Task: estimate the PBEsol result for the band of the antisymmetric C-H stretch of CH3 bonded to Si (6 modes per cell) at the reacting site after the step O-H* + SiMe3(NMe2) → O-SiMe3* + HNMe2 on α-quartz SiO₂(0001) surface with 9.7 geminal silanols/nm² (1.4 nm² cell) (remark: such values missed their lab check in r2SCAN+rVV10; the product may have lower forms).
Answer: intensity-weighted band center in the harmonic approximation 3039 cm⁻¹